Computed values

pristine RuAl (110) facet, surface Ru atom (bonded to 6 Al and 4 Ru, and to N of the adsorbate; 0.3 Å above the adsorbate-free surface's top heavy atom) beside intact adsorbed NO, coverage 1.00 per nm²
functional: RPBE ΔSCF on r²SCAN+rVV10 geometries
remark: its lab check passed, but had no case like this; at best metastable, as a reacted form is lower
core-level Ru 3d5/2 binding-energy shift (relative to the substrate's own line): 1.17 eV